Simulation summary

When příbramite (CuSbSe2) (space group Pnma) (+3% biaxial strain in the (001) plane, other dimensions held) is calculated with MACE-MPA-0 (machine-learned potential), the strain energy per atom is 12.73 meV/atom and the half-trace of the in-plane stress tensor (compression negative) is 2.539 GPa.
When wolframite-type scandium tantalate (-1.5% [001] uniaxial strain) is calculated with DFT (PBE), the strain energy per atom is 1.841 meV/atom and the tension-positive uniaxial stress is -3.171 GPa.